First-principles data

IrRu on amorphous Al2O3
functional: DFT (r2SCAN)
remark: a learned potential made the glass
work function of the parted electrode: 4.75 eV
unrelaxed work of separation: 1.62 J/m²

SrAgP(0001) with a Nb3Ge(111) overlayer
functional: r2SCAN+rVV10
shortest distance across: 2.39 Å
interface dipole: -0.821 eV

film of CaTe(100) on SiO2(001) [P4_12_12]
functional: r2SCAN+rVV10 with HSE06 band edges
valence offset (film less substrate): 4.46 eV
conduction offset (film less substrate): -1.07 eV

film of MgI2(0001) on tetragonal GeO2(100)
functional: r2SCAN+rVV10 with HSE06 band edges
valence offset (film less substrate): 2.85 eV
conduction offset (film less substrate): 3.24 eV

BaZnS2 (space group Pnma)
functional: G0W0 with spin-orbit coupling
calculated band gap: 3.43 eV

GaP(110) with a La2Zr2O7(110) overlayer
functional: r2SCAN+rVV10
work of separation: 0.893 J/m²
shortest distance across: 1.92 Å
interface dipole: -1.74 eV

F-43m CdSe(110) on Fm-3m GeTe(100)
functional: r2SCAN+rVV10
work of separation: 0.469 J/m²
shortest distance across: 2.71 Å
interface dipole: 0.343 eV

LaOCl/TiNBr van der Waals heterostructure
functional: HSE06 with r2SCAN's spin-orbit shift
calculated lower sheet's gap: 1.60 eV
calculated upper sheet's gap: 5.90 eV

film of hexagonal MoTe2(0001) on Li2O(111)
functional: r2SCAN+rVV10 with HSE06 band edges
valence offset (film less substrate): 0.262 eV
conduction offset (film less substrate): -5.20 eV

Cc Cu2SiS3(010) on R-3m Bi2Te3(0001)
functional: r2SCAN+rVV10
work of separation: 0.257 J/m²
shortest distance across: 2.87 Å
interface dipole: 0.465 eV

ScS(100) with an YPt3(100) overlayer
functional: r2SCAN+rVV10
work of separation: 2.79 J/m²
shortest distance across: 2.46 Å
contact potential: 2.66 eV

Si0.46875Ge0.53125/Si0.15625Ge0.84375 on Si(001)
functional: HSE06 + SOC
electron barrier from the first layer into the second: 0.125 eV
hole barrier from the first layer into the second: -0.332 eV
calculated first layer's gap: 0.758 eV
calculated second layer's gap: 0.552 eV

PrMg2(111) with a Nb3B4(001) overlayer
functional: r2SCAN+rVV10
work of separation: 2.77 J/m²
shortest distance across: 2.92 Å
contact potential: 1.11 eV

film of GaAs(111)B on YCuS2(001), lattice match 2
functional: r2SCAN+rVV10 with HSE06 band edges
valence offset (film less substrate): 1.67 eV
conduction offset (film less substrate): 0.328 eV

Ru(0001) on ZrO2(110) (polar orthorhombic hafnia structure)
functional: r2SCAN+rVV10 with HSE06 band edges
electron barrier: 2.30 eV

Ni3P(110)/BaF2(110)
functional: r2SCAN+rVV10 with HSE06 band edges
remark: this method failed a lab check: a barrier's change between two metals on one substrate
electron barrier: 3.57 eV
hole barrier: 5.27 eV

Sr2B2O5(001) with a Xe(110) overlayer
functional: r2SCAN+rVV10
work of separation: 0.152 J/m²
shortest distance across: 3.52 Å
interface dipole: -0.100 eV

Cmc21 BaMgF4(010) on P63/mmc WSe2(0001)
functional: r2SCAN+rVV10 with HSE06 band edges
valence offset (film less substrate): -4.87 eV
conduction offset (film less substrate): 3.18 eV

P63/mmc MgMoN2(10-12) on P63/mmc CuScO2(11-20)
functional: r2SCAN+rVV10 with HSE06 band edges
valence offset (film less substrate): 0.971 eV
conduction offset (film less substrate): -1.40 eV

film of SrMg2Sb2(0001) on GaAs(111)B
functional: r2SCAN+rVV10 with HSE06 band edges
valence offset (film less substrate): -0.549 eV
conduction offset (film less substrate): -0.560 eV

BiOI(001) with a SrS2(100) overlayer, lattice match 2
functional: r2SCAN+rVV10
work of separation: 0.301 J/m²
shortest distance across: 3.60 Å
interface dipole: 0.165 eV

FeSi(110) with a GaSb(110) overlayer
functional: r2SCAN+rVV10
work of separation: 2.14 J/m²
shortest distance across: 2.40 Å
interface dipole: -1.02 eV

Fm-3m Pb(100) on Pm-3m MgPd(100)
functional: r2SCAN+rVV10
work of separation: 2.46 J/m²
shortest distance across: 2.74 Å
contact potential: -0.789 eV

Ga/AlGaAs2(001) metal-semiconductor junction
functional: DFT (r2SCAN)
interface energy: 0.804 J/m²

Fm-3m RbCl(100) on Pca21 ZrO2(100)
functional: r2SCAN+rVV10 with HSE06 band edges
valence offset (film less substrate): 0.0754 eV
conduction offset (film less substrate): 0.867 eV

Al(111) with a Zr3Al3C5(0001) overlayer
functional: r2SCAN+rVV10
work of separation: 1.98 J/m²
shortest distance across: 2.64 Å
contact potential: -1.35 eV

δ-NbN(100)/Si2CN4(100)
functional: r2SCAN+rVV10 with HSE06 band edges
remark: this method failed a lab check: a barrier's change between two metals on one substrate
electron barrier: 3.07 eV
hole barrier: 2.70 eV

film of InP(110) on Na4OI2(001)
functional: r2SCAN+rVV10 with HSE06 band edges
valence offset (film less substrate): 0.162 eV
conduction offset (film less substrate): -2.18 eV

CoGa3(001)/YCuO2(11-22)
functional: r2SCAN+rVV10 with HSE06 band edges
remark: this method failed a lab check: a barrier's change between two metals on one substrate
electron barrier: 1.53 eV
hole barrier: 2.40 eV

RbYS2(10-14) with a CuAl(11-2) overlayer
functional: r2SCAN+rVV10
shortest distance across: 2.31 Å
interface dipole: 1.69 eV

SrTiO3(100) with a TaMoN(001) overlayer
functional: r2SCAN+rVV10
shortest distance across: 2.08 Å
interface dipole: -1.12 eV

rhombohedral InSe(0001) with a BaZrO3(100) overlayer
functional: r2SCAN+rVV10
work of separation: 0.341 J/m²
shortest distance across: 3.24 Å
interface dipole: 0.156 eV